Computed values

| formula | system | method | remark | result |
|---|---|---|---|---|
| gaseous MoClI | name: chloroiodomolybdenum | ωB97M-V without VV10//ωB97X-D3(BJ) | - | dipole moment 2.76 D |
| gaseous SiHCl2CH3 | - | ωB97X-D3(BJ) | - | dipole moment 2.09 D |
| gaseous [Pb(NEt2)2]2 | - | PBE0-D3(BJ) | - | dipole moment 0.48 D; HOMO energy -5.16 eV; calculated HOMO-LUMO gap 4.51 eV; zero-point energy 1454.2 kJ/mol; standard entropy at 298 K 853 J/(mol K); harmonic wavenumber of the strongest infrared band 3114 cm-1 |
| free pair of neutral boron and nitrogen atoms | lowest-lying state found, taken as positive with the positive pole at N | scalar-relativistic r2SCAN | - | dipole moment (0.05 Å apart) 0.15 D; dipole moment (0.07 Å apart) 0.22 D; dipole moment (0.1 Å apart) 0.07 D; dipole moment (0.125 Å apart) -0.86 D; dipole moment (0.15 Å apart) 0.94 D; dipole moment (0.2 Å apart) 2.52 D |
| gaseous Al(NiPr2)3 | - | PBE0-D3(BJ) | - | dipole moment 0.26 D; HOMO energy -5.64 eV; calculated HOMO-LUMO gap 5.41 eV; zero-point energy 1539.6 kJ/mol; standard entropy at 298 K 767 J/(mol K); harmonic wavenumber of the strongest infrared band 1220 cm-1 |
| free pair of neutral sulfur and krypton atoms | lowest-lying state found, taken as positive with the positive pole at Kr | scalar-relativistic r2SCAN | - | dipole moment (1.8 Å apart) 3.38 D; dipole moment (2 Å apart) 3.47 D; dipole moment (2.2 Å apart) 3.34 D; dipole moment (2.4 Å apart) 1.69 D; dipole moment (2.6 Å apart) 1.31 D; dipole moment (2.8 Å apart) 0.95 D |
| gaseous LaCp3(NH2Me) | - | PBE0-D3(BJ) | - | dipole moment 4.00 D; HOMO energy -5.67 eV; calculated HOMO-LUMO gap 5.02 eV; zero-point energy 833.1 kJ/mol; standard entropy at 298 K 591 J/(mol K); harmonic wavenumber of the strongest infrared band 776 cm-1 |
| gaseous InMe2(SMe) | name: (methanethiolato)dimethylindium | ωB97M-V without VV10//ωB97X-D3(BJ) | - | dipole moment 2.14 D |
| gaseous CoCp(CO)(NCMe) | NCMe: acetonitrile | PBE0-D3(BJ) | a ground state's spin is unsure | dipole moment 5.37 D; HOMO energy -4.78 eV; calculated HOMO-LUMO gap 4.23 eV; zero-point energy 369.0 kJ/mol; standard entropy at 298 K 455 J/(mol K); harmonic wavenumber of the strongest infrared band 2069 cm-1 |
| free pair of neutral neon and bismuth atoms | lowest-lying state found, taken as positive with the positive pole at Bi | scalar-relativistic r2SCAN | - | dipole moment (2 Å apart) -2.05 D; dipole moment (2.2 Å apart) -1.64 D; dipole moment (2.4 Å apart) -1.21 D; dipole moment (2.6 Å apart) -0.86 D; dipole moment (2.8 Å apart) -0.59 D; dipole moment (3 Å apart) -0.40 D |
| free pair of neutral potassium and scandium atoms | lowest-lying state found, taken as positive with the positive pole at Sc | scalar-relativistic r2SCAN | - | dipole moment (0.2 Å apart) -1.27 D; dipole moment (0.25 Å apart) -0.56 D; dipole moment (0.3 Å apart) -1.68 D; dipole moment (0.35 Å apart) -2.00 D; dipole moment (0.4 Å apart) 1.01 D; dipole moment (0.45 Å apart) 2.57 D |
| gaseous RuH(dmbd)(NH2)(CO)2 | dmbd: 2,3-dimethylbutadiene | ωB97X-V | a species has a lower, rearranged form | dipole moment 3.31 D |
| free pair of neutral sulfur and potassium atoms | lowest-lying state found, taken as positive with the positive pole at K | scalar-relativistic r2SCAN | - | dipole moment (1.6 Å apart) 2.97 D; dipole moment (1.8 Å apart) 5.43 D; dipole moment (2 Å apart) 6.58 D; dipole moment (2.2 Å apart) 7.52 D |
| gaseous Si(NH2)3(cyclo[NCHCHCHCH]) | - | ωB97X-D3(BJ) | - | dipole moment 2.73 D |
| free pair of neutral arsenic and tellurium atoms | lowest-lying state found, taken as positive with the positive pole at Te | scalar-relativistic r2SCAN | - | dipole moment (1.4 Å apart) 0.78 D; dipole moment (1.5 Å apart) 0.82 D; dipole moment (1.6 Å apart) 0.84 D; dipole moment (1.8 Å apart) 0.76 D; dipole moment (2 Å apart) 0.53 D; dipole moment (2.2 Å apart) 0.20 D |
| an isolated pair of neutral Zr and Lu atoms | lowest electronic state found, positive if the Lu end is positive | scalar-relativistic r2SCAN | - | dipole moment (0.8 Å apart) -1.22 D; dipole moment (0.9 Å apart) -0.26 D; dipole moment (1 Å apart) -0.07 D; dipole moment (1.1 Å apart) -0.27 D; dipole moment (1.2 Å apart) -0.42 D; dipole moment (1.3 Å apart) -0.34 D |
| gaseous PtF2 | - | PBE0-D3(BJ) | spin-orbit coupling is treated only roughly | dipole moment 0.00 D; HOMO energy -8.69 eV; calculated HOMO-LUMO gap 3.47 eV; zero-point energy 10.5 kJ/mol; standard entropy at 298 K 264 J/(mol K) |
| an isolated pair of neutral Xe and Bi atoms | lowest electronic state found, positive if the Bi end is positive | scalar-relativistic r2SCAN | - | dipole moment (0.4 Å apart) -3.03 D; dipole moment (0.45 Å apart) -3.09 D; dipole moment (0.5 Å apart) -2.10 D; dipole moment (0.6 Å apart) -0.98 D; dipole moment (0.7 Å apart) 0.39 D; dipole moment (0.8 Å apart) 0.29 D |
| gaseous CoCp(chd) | chd: 1,3-cyclohexadiene | PBE0-D3(BJ) | - | dipole moment 0.43 D; HOMO energy -5.69 eV; calculated HOMO-LUMO gap 5.39 eV; zero-point energy 552.2 kJ/mol; standard entropy at 298 K 416 J/(mol K); harmonic wavenumber of the strongest infrared band 3024 cm-1 |
| free pair of neutral titanium and krypton atoms | lowest-lying state found, taken as positive with the positive pole at Kr | scalar-relativistic r2SCAN | - | dipole moment (0.25 Å apart) 1.42 D; dipole moment (0.3 Å apart) 1.39 D; dipole moment (0.35 Å apart) 2.47 D; dipole moment (0.4 Å apart) 0.92 D; dipole moment (0.45 Å apart) 1.28 D; dipole moment (0.5 Å apart) 1.76 D |
| free pair of neutral ruthenium and xenon atoms | lowest-lying state found, taken as positive with the positive pole at Xe | scalar-relativistic r2SCAN | - | dipole moment (1.4 Å apart) -0.24 D; dipole moment (1.5 Å apart) -0.36 D; dipole moment (1.6 Å apart) -0.36 D; dipole moment (1.8 Å apart) -0.82 D; dipole moment (2 Å apart) -0.49 D; dipole moment (2.2 Å apart) -0.13 D |
| gaseous Ir(iPr-fmd)3 | iPr-fmd: N,N'-diisopropylformamidinato | PBE0-D3(BJ) | - | dipole moment 0.67 D; HOMO energy -4.73 eV; calculated HOMO-LUMO gap 4.53 eV; zero-point energy 1713.7 kJ/mol; standard entropy at 298 K 872 J/(mol K); harmonic wavenumber of the strongest infrared band 1648 cm-1 |
| gaseous RhF(CO)3 | name: tricarbonylfluororhodium | ωB97M-V without VV10//ωB97X-D3(BJ) | - | dipole moment 3.10 D |
| gaseous GaMe2(hfac) | name: (hexafluoroacetylacetonato)dimethylgallium | ωB97M-V without VV10//ωB97X-D3(BJ) | - | dipole moment 0.64 D |
| gaseous AlF3 | - | PBE0-D3(BJ) | - | dipole moment 0.00 D; HOMO energy -11.77 eV; calculated HOMO-LUMO gap 10.07 eV; zero-point energy 20.3 kJ/mol; standard entropy at 298 K 278 J/(mol K); harmonic wavenumber of the strongest infrared band 957 cm-1 |
| gaseous InH2(NH2) | - | PBE0-D3(BJ) | - | dipole moment 0.30 D; HOMO energy -6.99 eV; calculated HOMO-LUMO gap 5.84 eV; zero-point energy 95.4 kJ/mol; standard entropy at 298 K 282 J/(mol K); harmonic wavenumber of the strongest infrared band 1847 cm-1 |
| an isolated pair of neutral Li and Ne atoms | lowest electronic state found, positive if the Ne end is positive | scalar-relativistic r2SCAN | - | dipole moment (2 Å apart) 2.22 D; dipole moment (2.2 Å apart) 1.90 D; dipole moment (2.4 Å apart) 1.56 D; dipole moment (2.6 Å apart) 1.22 D; dipole moment (2.8 Å apart) 0.90 D |
| gaseous GaF(OH) | name: fluoro(hydroxo)gallium | ωB97M-V without VV10//ωB97X-D3(BJ) | - | dipole moment 3.48 D |
| gaseous AsH2(iPr) | - | PBE0-D3(BJ) | - | dipole moment 1.12 D; HOMO energy -7.09 eV; calculated HOMO-LUMO gap 6.79 eV; zero-point energy 287.0 kJ/mol; standard entropy at 298 K 337 J/(mol K); harmonic wavenumber of the strongest infrared band 2184 cm-1 |
| free pair of neutral beryllium and gold atoms | lowest-lying state found, taken as positive with the positive pole at Au | scalar-relativistic r2SCAN | - | dipole moment (0.45 Å apart) -1.66 D; dipole moment (0.5 Å apart) -1.59 D; dipole moment (0.6 Å apart) -1.74 D; dipole moment (0.7 Å apart) -2.55 D; dipole moment (0.8 Å apart) -1.67 D; dipole moment (0.9 Å apart) -0.99 D |
| gaseous SiMe3(NHtBu) | - | PBE0-D3(BJ) | - | dipole moment 0.52 D; HOMO energy -6.37 eV; calculated HOMO-LUMO gap 6.09 eV; zero-point energy 654.9 kJ/mol; standard entropy at 298 K 477 J/(mol K); harmonic wavenumber of the strongest infrared band 853 cm-1 |
| gaseous SnCl2(py) | name: dichloro(pyridine)tin | ωB97M-V without VV10//ωB97X-D3(BJ) | - | dipole moment 7.67 D |